{"formula": "(101)-oriented alpha-cristobalite SiO₂ with 4.9 Q3 Si-OH surface sites per nm²", "case": "band of the O-H stretch of hydrogen-bonded OH bonded to Si (one mode per cell) at the reacting site before the step O-HfCl3* + H2S → O-HfCl2(SH)* + HCl (earlier: HfCl4 binds at O-H and loses Cl as HCl), supercell cross-section 1.6 nm²", "xc": "r2SCAN+rVV10", "remark": "such values missed their lab check in r2SCAN+rVV10", "vibrational frequency in the harmonic approximation [cm^-1]": 3634, "harmonic wavenumber after deuteration (H → D) [cm^-1]": 2647}